Within DFT-HSE06, a Lu-on-Hf substitution complexed with an interstitial Li atom in monoclinic hafnium oxide (charge +1, spin 1/2, about C1 symmetry, nucleus: O with 3 Hf at 2.06 to 2.14 Å, 2.65 Å from the atom with the most spin) is found to have a l = 1 component of the spin population in the atom's PAW sphere of 0.049 electrons.